Fe2PdPtTe8 in C2/m by DFT-LDA → mean density of states in a window of roughly ±0.4 eV centred on EF 0.739 states/eV per atom, spin polarization ratio near the Fermi energy -22.09 %, largest on-site spin moment 0.515 Bohr magnetons
RhPdIn2 in P4/mmm, relaxed from P4/mmm polymorph 1 by vdW-DF-cx → mean density of states in a window of roughly ±0.4 eV centred on EF 0.457 states/eV per atom
Fe14AlSn in Cmmm, -1% biaxial strain in the (010) plane by r²SCAN → mean density of states in a window of roughly ±0.4 eV centred on EF 0.619 states/eV per atom, spin polarization ratio near the Fermi energy -46.71 %, largest on-site spin moment 2.902 Bohr magnetons
Fe4CoNi15 in P4/mmm by r²SCAN → mean density of states in a window of roughly ±0.4 eV centred on EF 0.710 states/eV per atom, spin polarization ratio near the Fermi energy -59.79 %, largest on-site spin moment 3.215 Bohr magnetons
magnesium silicide (Mg2Si) in Pnma, 12 GPa by GGA-PBEsol → mean density of states in a window of roughly ±0.4 eV centred on EF 0.210 states/eV per atom
Ti5In3 in P63/mcm by rev-vdW-DF2 → mean density of states in a window of roughly ±0.4 eV centred on EF 1.242 states/eV per atom
CrGa in I-4m2 by TASK → mean density of states in a window of roughly ±0.4 eV centred on EF 0.349 states/eV per atom, largest on-site spin moment 3.621 Bohr magnetons
HfTiZr2O2 in P1, at 1.5 GPa by WC → mean density of states in a window of roughly ±0.4 eV centred on EF 0.388 states/eV per atom
Nb6C5S in P-31m by MS2 → mean density of states in a window of roughly ±0.4 eV centred on EF 0.457 states/eV per atom
Ca3W2N6 in I4/mmm, under biaxial strain of +2% in the (001) plane, other dimensions fixed by MVS → mean density of states in a window of roughly ±0.4 eV centred on EF 0.073 states/eV per atom
TaPd4Au3 in I4/mmm by r²SCAN (remark: doubtful) → mean density of states in a window of roughly ±0.4 eV centred on EF 0.422 states/eV per atom
WTe3Se8 in R-3m by HSE (remark: doubtful: the average over energy may be far from the value at the Fermi level itself, and can even change the other way) → mean density of states in a window of roughly ±0.4 eV centred on EF 0.236 states/eV per atom
V2MoS8 in Cmm2 by rev-vdW-DF2 → mean density of states in a window of roughly ±0.4 eV centred on EF 0.379 states/eV per atom
Mo6Ru7 in R-3m by r2SCAN+rVV10 → mean density of states in a window of roughly ±0.4 eV centred on EF 1.017 states/eV per atom
RuIn2 in P4/mmm by HSE → mean density of states in a window of roughly ±0.4 eV centred on EF 0.341 states/eV per atom, isotropic shear modulus μ (Hill approximation) 63.30 GPa, VRH Young's modulus 161.4 GPa, Hill-averaged Poisson ratio 0.275, longitudinal sound velocity vl (polycrystalline) 4.823 km s⁻¹, aggregate shear-wave velocity VS 2.688 km s⁻¹
Co6NiTa2Ti2 in P3m1 by HSE → mean density of states in a window of roughly ±0.4 eV centred on EF 0.524 states/eV per atom